formula	case	functional	remark	result
rearranged F-containing amorphous SiO<sub>2</sub> after adsorption of 4.1 HF/nm²	1.45 nm² slab cell	r2SCAN+rVV10	a rebuilt layer, which a real surface needn't reach; one patch of a glass that a learned potential made	mean Bader charge of added F bonded to 1 Si -0.86 e; d(F-Si), mean for added F bonded to 1 Si 1.572 Å
AlN(10-10), with one F on each top Al and one H on each top N, after replacing 1.1 N per nm² by 3 F each	0.93 nm² slab cell	r2SCAN+rVV10	a rebuilt layer, which a real surface needn't reach	mean Bader charge of added F bonded to 1 Al -0.87 e; d(F-Al), mean for added F bonded to 1 Al 1.653 Å
reconstructed, initially clean β-Si<sub>3</sub>N<sub>4</sub>(0001) slab with 3 F substituted for each of 2.7 N atoms per nm²	1.50 nm² slab cell	r2SCAN+rVV10	a rebuilt layer, which a real surface needn't reach; this coverage is unstable against its neighbours, or a lower structure was missed	mean Bader charge of added F bonded to 1 Si -0.86 e; d(F-Si), mean for added F bonded to 1 Si 1.573 Å
monoclinic HfO<sub>2</sub>(001) surface, aminated to give 3.8 bridging NH<sub>2</sub> and 3.8 bridging OH per nm², onto which 5.7 HF per nm² have been adsorbed	1.05 nm² slab cell	r2SCAN+rVV10	a rebuilt layer, which a real surface needn't reach; the starting surface has a lower form	mean Bader charge of added H bonded to 1 N 0.39 e; d(H-N), mean for added H bonded to 1 N 1.015 Å
initially bare Si(100), with buckled dimers (p(2×2)), after adsorbing 5.1 HF per nm²	1.18 nm² cell	r2SCAN+rVV10	a rebuilt layer, which a real surface needn't reach	mean Bader charge of added H bonded to 1 Si -0.65 e; d(H-Si), mean for added H bonded to 1 Si 1.486 Å
rearranged model of amorphous Al<sub>2</sub>O<sub>3</sub> with OH termination in which chlorine replaces 3.6 OH groups per square nanometer	1.11 nm² slab cell	r2SCAN+rVV10	a rebuilt layer, which a real surface needn't reach; one patch of a glass that a learned potential made	mean Bader charge of added Cl bonded to 1 Al -0.83 e; d(Cl-Al), mean for added Cl bonded to 1 Al 2.136 Å
TiN (100) surface, bare before adsorption, with 5.6 × 10¹⁴ F atoms/cm² adsorbed	0.71 nm² slab cell	r2SCAN+rVV10	-	mean Bader charge of added F bonded to 1 Ti -0.63 e; d(F-Ti), mean for added F bonded to 1 Ti 1.771 Å
hydroxylated bixbyite In2O3(111), with 3.4 bridging OH per nm², after adsorbing 3.4 HCl per nm²	1.78 nm² cell	r2SCAN+rVV10	a rebuilt layer, which a real surface needn't reach	mean Bader charge of added H bonded to 1 O 0.61 e; d(H-O), mean for added H bonded to 1 O 0.977 Å
Cl-covered Mo(110) at a coverage of 14.3 Cl atoms/nm², starting from the clean surface	0.84 nm² slab cell	r2SCAN+rVV10	a rebuilt layer, which a real surface needn't reach	mean Bader charge of added Cl bonded to 3 Mo -0.57 e; d(Cl-Mo), mean for added Cl bonded to 3 Mo 2.514 Å
restructured hexagonal La<sub>2</sub>O<sub>3</sub>(0001) surface, hydroxylated with OH groups, onto which 3.3 HCl per nm² have been adsorbed	1.20 nm² slab cell	r2SCAN+rVV10	a rebuilt layer, which a real surface needn't reach	mean Bader charge of added Cl bonded to 2 La -0.77 e; d(Cl-La), mean for added Cl bonded to 2 La 2.970 Å
4H-SiC(0001) with 1 ML of OH atop Si, after OH-to-F exchange at 6.1 sites per nm²	0.98 nm² slab cell	r2SCAN+rVV10	on the hexagonally stacked one of this polytype's two terraces; the starting surface has a lower form	mean Bader charge of added F bonded to 1 Si -0.87 e; d(F-Si), mean for added F bonded to 1 Si 1.594 Å
HBr-adsorbed Ge(100) (θ = 1.6 HBr/nm², clean starting surface: p(2×2), buckled dimers)	1.28 nm² slab cell	r2SCAN+rVV10	-	mean Bader charge of added Br bonded to 1 Ge -0.47 e; d(Br-Ge), mean for added Br bonded to 1 Ge 2.334 Å
GaAs (110) surface, bare before adsorption, with 13.3 × 10¹⁴ Cl atoms/cm² adsorbed	1.35 nm² slab cell	r2SCAN+rVV10	a rebuilt layer, which a real surface needn't reach	mean Bader charge of added Cl bonded to 1 Ga -0.56 e; d(Cl-Ga), mean for added Cl bonded to 1 Ga 2.147 Å
initially bare MgO(100), after adsorbing 0.7 HF per nm²	1.41 nm² cell	r2SCAN+rVV10	-	mean Bader charge of added H bonded to 1 O 0.64 e; d(H-O), mean for added H bonded to 1 O 1.041 Å
H-covered Al(110) at a coverage of 13.3 H atoms/nm², starting from the clean surface	0.90 nm² slab cell	r2SCAN+rVV10	a rebuilt layer, which a real surface needn't reach	mean Bader charge of added H bonded to 2 Al -0.85 e; d(H-Al), mean for added H bonded to 2 Al 1.759 Å
rearranged form of fluorinated rutile TiO2(110), with terminal F and bridging F, after replacing 1.7 O per nm² by 2 F each	1.15 nm² slab cell	r2SCAN+rVV10	a rebuilt layer, which a real surface needn't reach; sensitive to the slab's thickness	mean Bader charge of added F bonded to 2 Ti -0.70 e; d(F-Ti), mean for added F bonded to 2 Ti 2.005 Å
N-covered Ni(100) at a coverage of 12.5 N atoms/nm², starting from the clean surface	0.96 nm² slab cell	r2SCAN+rVV10	a lower structure may exist; a rebuilt layer, which a real surface needn't reach; its electronic state is in doubt; the slab may be too thin	mean Bader charge of added N bonded to 5 Ni -1.12 e; d(N-Ni), mean for added N bonded to 5 Ni 1.815 Å
a rearranged form of fluorinated β-Ga2O3(010), with terminal F and bridging F, after replacing 2.2 O per nm² by 2 F each	1.37 nm² cell	r2SCAN+rVV10	a rebuilt layer, which a real surface needn't reach	mean Bader charge of added F bonded to 2 Ga -0.75 e; d(F-Ga), mean for added F bonded to 2 Ga 1.914 Å
initially bare rutile SnO<sub>2</sub>(110) surface at HCl coverage of 3.1 nm⁻²	1.29 nm² slab cell	r2SCAN+rVV10	sensitive to the slab's thickness	mean Bader charge of added Cl bonded to 1 Sn -0.61 e; d(Cl-Sn), mean for added Cl bonded to 1 Sn 2.397 Å
O-covered Rh(100) at a coverage of 27.9 O atoms/nm², starting from the clean surface	1.15 nm² slab cell	r2SCAN+rVV10	a rebuilt layer, which a real surface needn't reach; its electronic state is in doubt	mean Bader charge of added O bonded to 3 Rh -0.76 e; d(O-Rh), mean for added O bonded to 3 Rh 1.979 Å
reorganized amorphous Ta<sub>2</sub>O<sub>5</sub> surface with OH termination after HF adsorption to a coverage of 0.8 nm⁻²	1.27 nm² slab cell	r2SCAN+rVV10	one patch of a glass that a learned potential made	mean Bader charge of added H bonded to 1 O 0.63 e; d(H-O), mean for added H bonded to 1 O 0.967 Å
initially bare amorphous InGaZnO4, after adsorbing 3.4 H per nm²	1.16 nm² cell	r2SCAN+rVV10	a rebuilt layer, which a real surface needn't reach; one patch of a glass that a learned potential made	mean Bader charge of added H bonded to 1 O 0.61 e; d(H-O), mean for added H bonded to 1 O 0.995 Å
HCl-exposed hydroxylated m-ZrO<sub>2</sub>(-111) (starting surface 4.5 bridging OH/nm², HCl uptake 1.5 per nm²)	1.33 nm² slab cell	r2SCAN+rVV10	a rebuilt layer, which a real surface needn't reach	mean Bader charge of added Cl bonded to 1 Zr -0.74 e; d(Cl-Zr), mean for added Cl bonded to 1 Zr 2.602 Å
monolayer MoS<sub>2</sub> with O_S substitutions at a density of 11.5 nm⁻²	1.40 nm² slab cell	r2SCAN+rVV10	-	mean Bader charge of added O bonded to 3 Mo -1.05 e; d(O-Mo), mean for added O bonded to 3 Mo 2.132 Å